| crystal | case | theory | remark | change in adsorbate binding energy from the clean surface (positive = weakened, negative = strengthened) [eV] |
|---|---|---|---|---|
| SiH3SiH2SiH2 adsorbed on the CO-precovered Si-terminated Mo3Si(110) surface (3.0 CO/nm²) | slab area 1.35 × 10⁻¹⁴ cm² per cell | optB88-vdW//rev-vdW-DF2 | the same calculation in rev-vdW-DF2 missed its lab check on clean surfaces; an adsorbate has partly split | 0.07 |